IrW4C3 (P-6m2) | r2SCAN | net magnetic moment μ: 0.00 Bohr magnetons per atom
Rh4InY3O12 (Pmc21) | r2SCAN with the gap of HSE06, with independent particles | film extinction coefficient at 193 nm: 1.12 | n_film(193 nm): 2.34